First-principles data

formula	case	theory	remark	result
an N vacancy with added 2 F near the interface of SiO2 on the polar faces of GaN	1.3 Å into the GaN from interface 1, the Ga face, (0001), of GaN against SiO2	DFT-r2SCAN	one site in one model; one charge is only metastable; the same calculation in HSE06 missed its lab check	E_t − E_v (+1/0), GaN 2.50 eV
substitutional Mg at the Ga dangling-bond site (three N neighbours) near the interface between Si₃N₄ and the polar faces of GaN	in the GaN, 0.6 Å away from interface 1 with Si₃N₄, gallium face (0001)	DFT-HSE06	one site in one model; the defect moves or rebonds away from this site; this method missed its lab check	E_t − E_v (0/-2), GaN 3.19 eV
Al vacancy near the pseudomorphic Al₀.₅Ga₀.₅N/GaN(0001) interface	1.6 Å into Al₀.₅Ga₀.₅N from interface 1, Ga-face (0001) GaN against Al₀.₅Ga₀.₅N, site bonded to 4 N	TASK	one site in one model; one charge is only metastable; the defect moves or rebonds away from this site; a broken-symmetry spin state; the same calculation in HSE06 missed its lab check	E_t − E_v (+2/+1), GaN -0.08 eV
V_N + 2H defect close to the Al₂SiO₅/GaN(0001) interface	in the GaN, 1.5 Å away from interface 1 with Al₂SiO₅, gallium face (0001)	DFT-r2SCAN	one site in one model; the defect moves or rebonds away from this site; includes a wider rearrangement of the stack; its depth differs with its charge; the same calculation in HSE06 missed its lab check	E_t − E_v (+3/+1), GaN 1.18 eV
C on N's site near the interface of Al2O3 on GaN(0001)	1.5 Å into the GaN from interface 1, the Ga face, (0001), of GaN against Al2O3	HISS	one site in one model; includes a wider rearrangement of the stack; its depth differs with its charge; the same calculation in HSE06 missed its lab check	E_t − E_v (+4/+3), GaN 0.31 eV; E_t − E_v (+3/0), GaN 1.28 eV; E_t − E_v (+3/-1), GaN 1.23 eV
an O vacancy near the interface of HfO2 on GaN(0001)	1.5 Å into the amorphous HfO2 from interface 2, the N face, (000-1), of GaN against HfO2, at a site bonded to 3 Hf	DFT-r2SCAN	one site in one model; one charge is only metastable; the defect moves or rebonds away from this site; the same calculation in HSE06 missed its lab check	E_t − E_v (0/-1), GaN 3.37 eV